| formula | space group | case | functional | remark | result |
|---|---|---|---|---|---|
| hexagonal U2Mn3Si | P6_3/mmc, #194 | - | DFT (LDA) | - | net spin moment 0.0 μB per atom |
| Hf3PtS2Se6 | P2/m | - | optB88-vdW | doubtful: it includes the strain energy of another functional's geometry | enthalpy of formation -1.2 eV/atom |
| monoclinic Cd3SbBr3 | Pm, #6 | - | M06-HF | - | calculated minimum direct band gap 6.003 eV |
| monoclinic POF | P2_1, #4 | +3.6% uniaxial strain parallel to [001] | revM06 | doubtful: the cell may not be fully relaxed | calculated minimum direct band gap 7.430 eV |